Simulation summary

Compound, System, Functional, Remark, Result
"partially F-substituted Si(111):H (one H per top Si atom, 2.6 H nm⁻² exchanged for F)", "removal of one surface atom as SiF2(g), cell area 1.15 nm²", HSE06//r2SCAN+rVV10, not checked against measurements; an upper bound, "removal energy (at the easiest site found, with any ligands taken from the surface) 5.80 eV"
(10-10) 180° domain wall in wurtzite AlN, "zigzag-type domain wall, IDB* configuration, strained biaxially by -4% transverse to the polar axis", r2SCAN+rVV10, -, mean bond length of Al (inside a domain) 1.851 Å; mean bond length of Al (at the wall) 1.840 Å; mean bond length of Al (at the moving wall's transition state) 1.832 Å
amorphous SiO2 with 4.1×10¹⁴ OH/cm², "MoO2Cl2 adsorbed on a full inhibitor layer of acetic acid (bound by AcOH + OH* → C2H3O2* + H2O; 3.4 per nm²), less one molecule per cell,, 10 Pa gas pressure, 1.45 nm² cell", transition-state theory on optB88-vdW//r2SCAN+rVV10, not checked against measurements; one patch of a glass that a learned potential made; the slab has a lower form; with estimated vibrations, "log10 of the equilibrium fractional coverage by the intact molecule, ignoring reactions (400 °C) -7.2"
TiF4 on hydroxylated α-Al2O3(0001) with 15.3 bridging OH per nm², associative (non-dissociative) adsorption at 0.73 nm⁻², ωB97M-V//r2SCAN+rVV10, not checked against measurements, adsorption energy (negative if bound) -1.18 eV